First-principles data

ωB97M-V//ωB97X-D3(BJ) run on gas-phase insertion Pt(CH3)2(cod) + SiH2 → Pt(SiH2CH3)(CH3)(cod), cod: 1,5-cyclooctadiene (remark: this method missed its lab check on transition metals' reaction enthalpies) finished: reaction enthalpy at 298 K = -313.8 kJ/mol, Gibbs energy of reaction at 100 °C and 1 bar = -256.9 kJ/mol, Gibbs energy of reaction at 200 °C and 1 bar = -241.0 kJ/mol, Gibbs energy of reaction at 300 °C and 1 bar = -225.2 kJ/mol, Gibbs energy of reaction at 400 °C and 1 bar = -209.4 kJ/mol
B2GP-PLYP-D3(BJ)//ωB97X-D3(BJ) run on the gas-phase dissociative electron attachment e⁻ + MeNHNH2 → NH2NHCH2 + H⁻, parent molecule: methylhydrazine (remark: not checked against measurements) finished: thermochemical threshold energy at 0 K = 3.32 eV
r²SCAN run on a-In–Ga–Zn–O with cation ratio In:Ga:Zn = 2:1:2, O atom (bonded to 4 In; 3.41 Å from the defect) at an O vacancy holding two H (charge +2; as one H on metal and a hydroxyl; the missing O was bonded to 2 In, 1 Ga and 1 Zn; nearest metals Zn at 1.9 Å, In at 2.2 Å, Ga at 2.4 Å, In at 2.6 Å and Zn at 3.2 Å) (remark: such values missed their lab check; a learned potential made the glass) finished: quadrupole coupling C_Q of ¹⁷O = -0.70 MHz, field-gradient asymmetry η = 0.35
transition-state theory on ωB97M-V//r²SCAN+rVV10 run on bare a-HfO2, etch step *OH + *OH → *O + H2O(g) (H2O forming from OH and a neighbouring OH; once the site has reacted with 2 HF), 1.19 nm² cell (remark: not checked against measurements; one patch of a glass that a learned potential made; the initial surface may have a lower form; the products lie above the transition state) finished: log10 of the rate constant of crossing the barrier in s⁻¹ (25 °C) = -13.8, log10 of the rate constant of crossing the barrier in s⁻¹ (250 °C) = -2.1, log10 of the rate constant of crossing the barrier in s⁻¹ (600 °C) = 4.1
ωB97M-V/C-PCM//B3LYP-D4 run on neutral aqueous hydrolysis of SiF3–OSi(OH)2F (a cluster mimicking SiO2) at the Si–O bond, 3 further explicit waters, in pure water, associative path (remark: this method missed its lab check; the change with temperature is unreliable) finished: log10 of the Eyring rate per bond in s⁻¹ (80 °C, in pure water) = 7.0, log10 of the Eyring rate per bond in s⁻¹ (160 °C, in pure water) = 6.3
RPBE//rev-vdW-DF2 run on tetragonal WSi2(112) slab with Si termination and a SiH adsorbate layer, 1.24 nm² cell (remark: not checked against measurements; the surface itself rearranges) finished: mean formation energy per adsorbate (2.4 per nm², against SiH4(g) and H2(g)) = -0.05 eV, mean formation energy per adsorbate (4.8 per nm², against SiH4(g) and H2(g)) = 0.00 eV, mean formation energy per adsorbate (10.5 per nm², against SiH4(g) and H2(g)) = 0.07 eV, mean formation energy per adsorbate (12.1 per nm², against SiH4(g) and H2(g)) = 0.14 eV
B3LYP-D4/C-PCM with no outer waters run on [Zn(OH)3(H2O)]- (solvent: water), distorted tetrahedral, singlet finished: bond length from Zn to hydroxide = 1.944 Å, bond length from Zn to water = 2.237 Å
transition-state theory on optB88-vdW//r²SCAN+rVV10 run on amorphous SiO2 surface with an OH density of 4.1 nm⁻², isopropoxodimethylaluminium adsorbed, 1.45 nm² cell, gas at 10 Pa (remark: not checked against measurements; one patch of a glass that a learned potential made; the reference surface relaxed to a lower form; the slab has a lower form) finished: log10 of the equilibrium fractional coverage by the intact molecule, ignoring reactions (250 °C) = 0.0